{"compound": "HfO2", "space_group": "Pca21", "system": "N on O's site next to Ta on Hf's site, in its lowest form at each charge", "method": "DD-r2SCAN", "remark": "the supercell may bias an open shell's anisotropy; not checked against measurements", "algebraically smallest eigenvalue of P_ij, the elastic dipole tensor, in the +1 charge state with E_F at the valence-band edge (positive if the crystal expands) [eV]": -6.2, "elastic dipole tensor, middle principal component, q = +1, E_F at VBM, positive if the defect expands the lattice [eV]": -2.8, "largest elastic dipole eigenvalue at charge +1, Fermi energy at the valence-band maximum (positive if the lattice expands) [eV]": 0.4}